{"formula": "wurtzite AlN", "sg": "P63mc", "case": "Li on Al's site next to Si on Al's site, charge 0, spin 1/2, about C1 symmetry, nucleus: Si with 4 N at 1.71 to 1.80 Å, part of the defect, 3.78 Å from the atom with the most spin", "xc": "HSE06 hybrid DFT", "remark": "the isotropic part lacks core polarization", "²⁹Si HFC Axx (principal value of smallest magnitude) [MHz]": 0.52, "intermediate-magnitude principal value of the ²⁹Si hyperfine tensor [MHz]": 1.26, "²⁹Si A-tensor eigenvalue of greatest magnitude [MHz]": 1.29}
{"formula": "zinc-blende SiGe", "sg": "F-43m", "case": "Fe on Si's site, an ordered alloy, charge -1, spin 5/2, about Td symmetry, nucleus: Si with 4 Ge at 2.39 to 2.40 Å, 3.93 Å from the atom with the most spin, mean of 12 alike", "xc": "HSE06 hybrid DFT", "remark": "the ground state is unsure; the isotropic part lacks core polarization", "²⁹Si HFC Axx (principal value of smallest magnitude) [MHz]": -3.41, "intermediate-magnitude principal value of the ²⁹Si hyperfine tensor [MHz]": -3.42, "²⁹Si A-tensor eigenvalue of greatest magnitude [MHz]": -5.56}